Measurements on unstrained SiC (3C, F-43m) find a band gap of 2.2 eV (bulk).
Q: What does SCAN give for 3C-silicon carbide in F-43m (uniaxial [001] strain of -1%)?
A: The calculated electronic band gap is 1.6 eV.